Simulation summary

[r²SCAN] triclinic Y3Fe2Sn4 in P-1: states at the Fermi level = 0.38 per eV per atom
[r2SCAN+rVV10 shifted to the HSE06 gap] monoclinic Al(NO3)3·6H2O in C2/c: refractive index at long wavelengths = 1.55, electronic permittivity = 2.39, refractive index at 589 nm = 1.56, birefringence at long wavelengths = 0.092, birefringence at 589 nm = 0.098, Abbe number = 49
[r²SCAN] tetragonal Ta2VRh in P4/mmm: site moments (Ta) = -0.03 μB, site moments (V) = 0.34 μB
[r²SCAN] tetragonal Fe2PdAu in P4/mmm: volume = 14.3 Å³/atom
[r²SCAN] triclinic FeGa2Se3S in P1: mean electron effective mass = 2.70 m_e
[r²SCAN] tetragonal SrMg8Zn4 in I4/mmm: width of hyperbolic range = 0.00 eV, mean interband ε2 from 800 to 2500 nm = 61
[r²SCAN] orthorhombic ordered Ta1.5Nb1.5Ir in Pmm2: nearest neighbours (Nb–Nb) = 2.56 Å, nearest neighbours (Ta–Nb) = 2.57 Å, nearest neighbours (Ta–Ta) = 2.58 Å, nearest neighbours (Ta–Ir) = 2.86 Å, nearest neighbours (Nb–Ir) = 2.87 Å
[r2SCAN+rVV10] LaY5Te6 in C2/m: unscreened plasma energy of free electrons = 4.82 eV, least unscreened plasma energy over polarisations = 4.45 eV, lowest plasmon = 15.82 eV, plasmonic quality −ε1/ε2 at 633 nm = 0.59, sunlight absorbed by an opaque piece = 44 %, daylight through a 10 nm film = 75 %
[r²SCAN] rhombohedral ScHf4S8 in R-3m: absorption of a small sphere in water (400 to 700 nm) = 8.1 μm²/μm³, absorption of a small sphere in water (700 to 1350 nm) = 20 μm²/μm³
[r²SCAN] tetragonal K2AlH4F in P4/mmm: distance to the next valence band = 2.56 eV
[HSE06] cubic GaCr4Se8 in F-43m: calculated gap of one spin = 0.89 eV
[HSE06] SrCaSe2 in R-3m: calculated least direct gap = 3.82 eV, calculated band gap with spin-orbit coupling = 2.85 eV, calculated least direct gap with spin-orbit coupling = 3.70 eV
[r²SCAN] Ca3Ag5Ga6 in Immm: states at the Fermi level = 0.34 per eV per atom
[r²SCAN] rhombohedral ordered Mg1.5Zn3.5Au in R-3m: permittivity at 633 nm (ε1) = -21, permittivity at 633 nm (ε2) = 26
[r²SCAN] tetragonal Ca2Pt4SnSi3 in P-4m2: mean Bader basin volume (Ca) = 13.2 Å³, mean Bader basin volume (Pt) = 24.9 Å³, mean Bader basin volume (Sn) = 18.2 Å³, mean Bader basin volume (Si) = 13.5 Å³
[r²SCAN] tetragonal TiAs2 in I4/mcm: volume = 17.4 Å³/atom